Simulation summary

Task: estimate the rev-vdW-DF2 result for the reaction Hf(CH3O)(MeCp)2(CH3)(NH3)* → Hf(CH3O)(MeCp)2(CH3)* + NH3* on Hf/N-terminated HfN(100) (remark: this method missed its lab check; the barrier may be far too high, as the path may not begin at the reactant's lowest pose; only an estimate, as no saddle converged).
Answer: activation barrier from the adsorbed reactant 1.17 eV

Q: What does rev-vdW-DF2 give for the reaction Ru(C6H6)(chd)* → Ru(cyclo[CH2CHCHCHCHCH])(C6H6)* + H* on Al-terminated RuAl(100) precovered with 1.2 chd per nm² (1.61 nm² cell, chd: 1,3-cyclohexadiene) (remark: this method missed its lab check on clean surfaces' barriers)?
A: The activation barrier from the adsorbed reactant is 1.39 eV, the energy of the transition state relative to the gas-phase reactant is 0.61 eV and the energy of the transition state less that on the clean surface, both relative to the gas is 0.48 eV.